Simulation summary

Crystal; Space group; System; experiment; Functional; Remark; Result
monoclinic yttrium niobate(010) surface; -; 16.4 Å thick film; -; DFT (r2SCAN); -; surface energy 1.3 J/m²
Janus PtSSe; P3m1; two-dimensional crystal, 3-layer slab; -; PBE+D3(BJ); -; cleavage energy 0.8 J/m²
tetragonal HfWO4 (hafnium tungsten oxide); P4/mmm; (101) face, 5.8 Å thick film; -; DFT-PBE; -; surface energy 0.9 J/m²
monoclinic Ag3In2BiO6 (silver indium bismuth oxide); C2/m; (010) face, 15.3 Å thick film; -; PET-OMAD-S (machine-learned potential); -; surface energy 0.8 J/m²
Sn3ZnO4; Pmm2; sheet, 1 layer; -; r²SCAN+D3(BJ); doubtful; mean electron mass 0.90 electron masses
Si4Ge3C; P-43m; neutral Ge vacancy, 32-atom cell; -; DFT-PBE; -; density of states within about 0.4 eV of the Fermi level 0.250 states/eV per atom
tetragonal zirconia; P42/nmc; -; band gap = 5.8 eV (tetragonal); DFT-PBEsol; -; "calculated widest gap near the Fermi level 4.010 eV; calculated gap between filled and empty levels 4.010 eV"
TiWSi4; F222; neutral Si vacancy (next to 9 Si, 3 Ti and 2 W), 36-atom cell, from the pure elements; -; PET-OMAD-S (machine-learned potential); -; defect formation energy 1.7 eV
trigonal CdZnO2 (cadmium zinc oxide); P3m1; (11-20) face, 5.1 Å thick film; -; DFT-PBEsol; -; surface energy 0.8 J/m²
monoclinic hafnium titanate(010) surface; P21/m; 5.8 Å thick film; -; DFT (r2SCAN); -; electron affinity 3.3 eV
tetragonal Pd-Au compound Pd5Au3; I4/mmm; -; -; DFT-PBEsol; -; calculated band gap 0.0 eV
hexagonal sodium bismuthide(0001) surface; P63/mmc; 4.8 Å thick film; -; hybrid DFT (HSE06); -; ionization potential 3.0 eV